Simulation summary

Si dangling bond (backed by three Si) with added NH2 near the interface of SiO2 on Si0.75Ge0.25(001) strained to Si, within Si0.75Ge0.25, 0.8 Å from interface no. 2 by HSE06 (remark: one site in one model; the site was built around H, so may be tight; a lower structure may be missing; its depth differs with its charge; not checked against measurements) → passivation reaction energy (negative = exothermic) with N2 and H2 molecules as reservoirs, E_F at mid-gap of Si0.75Ge0.25 -1.95 eV, passivation reaction energy (negative if exothermic) from NH3, releasing 1/2 H2, Fermi level at mid-gap of Si0.75Ge0.25 -0.84 eV